Simulation summary

With DFT-r2SCAN, we obtain for Mg3Ir3Cu2B (No. 189) a magnitude of CQ(Ir) of 204 MHz and a highest NQR transition frequency for Ir of 109 MHz.

Calculations on ZnIn2SeS3 (P1) with r2SCAN+rVV10 yield an rms displacement of Se along the a axis at 298 K of 0.111 Å, a Se rms displacement from equilibrium along b, ⟨u_b²⟩^(1/2), at 298 K of 0.105 Å, an rms displacement of Se along c at 298 K of 0.112 Å, an rms displacement of S along the a axis at 298 K of 0.110 Å, a S rms displacement from equilibrium along b, ⟨u_b²⟩^(1/2), at 298 K of 0.111 Å and an rms displacement of S along c at 298 K of 0.107 Å.

Calculations on the 197Au Mössbauer spectrum of MoPt6Au (P4/mmm) with DFT-r2SCAN yield a QS(Au) of 0.77 mm/s, a Vzz at the Au nucleus of 7.29 ×10²¹ V/m² and a gold electric field gradient (EFG) asymmetry parameter of 0.00.

With DFT-r2SCAN, we obtain for TiPdPtGa (No. 119) a Vzz at the Pt nucleus of -4.27 ×10²¹ V/m² and a platinum electric field gradient (EFG) asymmetry parameter of 0.00.

With DD-RSH-CAM, we obtain for a vacancy on the Si sublattice (V_Si) in Ti2Pt2SnSi (No. 6) (site 1a: 0.25 0 0.24) a (-3/-4) level's depth below the conduction band minimum of 0.03 eV.

Calculations on Ti8Zn (No. 139) with DFT-r2SCAN yield an electron count per formula unit in the interstitial region of 0.22.

With r2SCAN+rVV10, we obtain for Ba5Sb3 (P63/mcm) a me* (∥ ab) of 1.1 m_0 and an effective mass of electrons along the crystallographic c axis of 0.38 m_0.

Calculations on Ba3AgU2S9 (No. 156) with r2SCAN+rVV10 yield a magnetic moment per atom of 0.00 μ_B/atom.

Calculations on BaRh2Sn (No. 166) with DFT-r2SCAN yield an energy above the ground-state hull of 18 meV atom⁻¹.

With r2SCAN + SOC, we obtain for Hf6Co5Pt (No. 65) a Pt orbital moment for magnetization along the b axis of 0.033 Bohr magnetons and an orbital moment of Pt for a-axis magnetisation of 0.030 Bohr magnetons.

Calculations on a chemically disordered alloy of Bi0.467As1.533Te3 (No. 166) with DFT-HSE06 yield a theoretical Eg (direct) of 0.86 eV and a theoretical band gap bowing parameter of -0.35 eV.

With DFT-r2SCAN, we obtain for Nb6CoAl (No. 200) a mean Co spin moment together with the spin it induces in its surroundings of 1.03 Bohr magnetons.

Calculations on Al vacancy in CuAu-ordered GaAlAs2 (P-4m2) with DFT-HSE06 (remark: further charges may be stable) yield a (+3/+1) level relative to the valence band maximum of 0.46 eV, a (+3/+1) level's depth below the conduction band minimum of 1.38 eV, a (+1/-1) level relative to the valence band maximum of 0.65 eV and a (+1/-1) level's depth below the conduction band minimum of 1.19 eV.

Calculations on the CuBr(100)/ZnSnAs2(100) heterointerface, fit 3 with r2SCAN+rVV10 with dielectric-dependent hybrid r2SCAN band edges (remark: not checked against measurements) yield a valence-band offset (CuBr minus ZnSnAs2) of -0.50 eV and a conduction-band offset (CuBr minus ZnSnAs2) of 1.55 eV.

With DFT-r2SCAN, we obtain for BaSiO3 (No. 19) (T/K = 300) a four-phonon percentage of the total scattering rate of heat-carrying phonons of 10 and a coherence contribution to lattice thermal conductivity in percent of 20.

Calculations on holes in Cu2InGaSe4 (I-42m) with HSE06 + SOC yield a peak relaxation-time-normalized power factor at 300 K with S at least 100 μV K⁻¹ in absolute value of 7.4 ×10¹⁰ W/(m K² s).

With DFT-r2SCAN, we obtain for Bi7O4(PO4)4 (P-1) a mean atomic volume of 13.8 A^3/atom.

With r2SCAN+U, we obtain for CrWMoO6 (P-31c) an energy above the ground-state hull of 20 meV atom⁻¹.

Calculations on Ca5MnP4 (Cm) with DFT-r2SCAN yield an rms displacement of P along the a axis at 298 K of 0.101 Å, a P rms displacement from equilibrium along b, ⟨u_b²⟩^(1/2), at 298 K of 0.090 Å and an rms displacement of P along c at 298 K of 0.115 Å.

With r2SCAN + SOC, we obtain for Cr5As4 (I4/m) a magnetocrystalline anisotropy energy per unit volume of 0.41 MJ/m³ and an E_MCA of 0.077 meV per magnetic atom.

Calculations on FeCr2Se4 (C2/m) with DFT-HSE06 yield a theoretical bandgap energy of 1.28 eV.

With DFT-r2SCAN, we obtain for Ca3LaIr8 (No. 156) a Vzz at the La nucleus of 0.97 ×10²¹ V/m², a magnitude of CQ(La) of 4.85 MHz and a highest NQR transition frequency for La of 1.04 MHz.

With DFT-r2SCAN, we obtain for Ba3Ir2Si4 (C2/m) a Vzz at the Ir nucleus of -30.9 ×10²¹ V/m², an iridium electric field gradient (EFG) asymmetry parameter of 0.73, a magnitude of CQ(Ir) of 610 MHz and a highest NQR transition frequency for Ir of 331 MHz.

Calculations on conduction electrons in Sr3Ge2N2 (No. 11) with HSE06 + SOC yield a thermoelectric power at 300 K and a carrier density of 1e+20 cm⁻³ of -3 μV/K.

Calculations on a substitutional N impurity at the S site (N_S) in stannite Cu2BeSnS4 with DFT-HSE06 yield a (0/-1) level relative to the valence band maximum of 0.47 eV and a (0/-1) level's depth below the conduction band minimum of 0.68 eV.

Calculations on MgIn2GeN4 (No. 121) with DFT-r2SCAN (remark: signs depend on the cell's orientation) yield a second-order nonlinear coefficient d14 of -0.82 pm/V.

With r2SCAN+rVV10, we obtain for Ba2InGaSe5 (No. 36) an rms displacement of Ga along the a axis at 298 K of 0.107 Å, a Ga rms displacement from equilibrium along b, ⟨u_b²⟩^(1/2), at 298 K of 0.118 Å, an rms displacement of Ga along c at 298 K of 0.115 Å, an rms displacement of Se along the a axis at 298 K of 0.108 Å, a Se rms displacement from equilibrium along b, ⟨u_b²⟩^(1/2), at 298 K of 0.135 Å and an rms displacement of Se along c at 298 K of 0.112 Å.

With DFT-HSE06, we obtain for antisite Hf on the Ca sublattice (Hf_Ca) in Ca6HfO8 (No. 225) a (+1/0) level's depth below the conduction band minimum of 0.24 eV and a (0/-1) level's depth below the conduction band minimum of 0.13 eV.

Calculations on CsNpAu2Sb2 (No. 164) with r2SCAN+rVV10 yield an energy of formation including the spin-orbit interaction of -0.644 eV per atom and a Fermi-level DOS including spin-orbit effects of 0.14 per eV per atom.

With DFT-r2SCAN, we obtain for BiTiSbO6 (No. 149) (T/K = 300) a phonon thermal conductivity (κph) of 1.8 W/m-K, an isotopically pure lattice thermal conductivity of 1.8 W/m-K, a lattice thermal conductivity κL for 100 nm grains of 1.7 W/m-K, a lattice thermal diffusivity (D_lat) of 0.75 mm²/s and a heat-capacity-weighted relative anharmonic linewidth (% of phonon frequency) of 4.4.

Calculations on 4H-SiC with an amorphous Nb2Si2O9 overlayer with DFT-r2SCAN (remark: a learned potential made the glass) yield a gate dielectric density of 3.014 g/cm³ and a relative permittivity of the insulating film at optical frequencies of 2.962.

With DFT-r2SCAN, we obtain for CdSO4 (Cmcm) (at 300 K) a four-phonon percentage of the total scattering rate of heat-carrying phonons of 9 and a coherence contribution to lattice thermal conductivity in percent of 11.